Compound  Symmetry  System  Method  Result
LaZn₂Al₂ intermetallic  I4/mmm  (112)-oriented surface  RPBE  adsorption energy of OH calculated with the RPBE functional -0.82 eV; RPBE-calculated chlorine adsorption energy ΔE_Cl* -1.53 eV; ΔE_Cl* − ΔE_OH* from RPBE -0.715 eV
Na2MgSiO4  Pc  -  r2SCAN  density 2.68 g/cm^3; decomposition energy (negative if stable) -9 meV/atom; E_coh 5.16 eV/atom
Y₅Sb₃ (yttrium antimonide)  P6₃/mcm  -  r2SCAN  density 6.08 g/cm^3; decomposition energy (negative if stable) -17 meV/atom; E_coh 4.62 eV/atom; total density of states (TDOS) at E_F 0.61 per eV per atom
In₇Ga₂₅N₃₂ (indium gallium nitride)  P4̄3m  no spin  r2SCANh  volume per atom 12.1 Å3/atom
Hf8 N2 O1  C2/m  -  r2SCAN+rVV10  volume per atom 16.6 Å3/atom
ordered Sc₁.₅Al₀.₅N  P6₃/mmc  -  PBEsol  bulk modulus B_0 133 GPa
Hg₃BeSe₄ (mercury beryllium selenide)  P4̄3m  -  the study of doping limits (r2SCAN+rVV10, against HSE06's band edges)  upper limit of the Fermi level under n-type doping, measured down from the CBM -0.31 eV; p-type pinning energy relative to the VBM -0.11 eV; min(n-type doping limit below CBM, p-type doping limit above VBM) -0.31 eV
CsC2N5  C2/c  interstitial F  r2SCAN  F–host binding energy for a single guest atom 0.96 eV; relaxation volume Ω_rel of an interstitial fluorine atom 8.2 Å³; ΔM_tot of the cell on adding one F atom 1 μB